At the DFT (PBE) level, Al₄P₂SbAs (Pm, No. 6) (remark: doubtful: it includes the strain energy of another functional's geometry) shows an energy relative to the composition-weighted average of Al₂PAs and Al₂PSb in their R3m forms of 10.90 meV/atom. According to DFT (PBE), Al8P4Sb3As (R3m) (remark: doubtful: it includes the strain energy of another functional's geometry) has an energy relative to the composition-weighted average of Al₂PAs and Al₂PSb in their R3m forms of 7.882 meV/atom.